When Cs₂TaNbO₆ in R3m, No. 160 is calculated with GGA-PBEsol, the V/N is 14.5 Å^3/atom. We ran r²SCAN+D3(BJ)-ATM on TaNbCu3Al3 in P4mm (-3% biaxial strain in the (001) plane) and found that its V/N is 14.1 Å^3/atom. When GeSi5C6 in Pmm2 is calculated with GGA-PBEsol, the V/N is 10.6 Å^3/atom. When MgY₂Rh₂ in Immm, No. 71 (pressurized to 6 GPa) is calculated with r²SCAN+SOC, the V/N is 19.7 Å^3/atom.